rVV10 run on Ti-Pd compound TiPd₂ (space group I4/mmm), substitutional In impurity at the Pd site, 1-in-18 replacement finished: DOS within ~0.4 eV of E_F = 0.606 states/eV per atom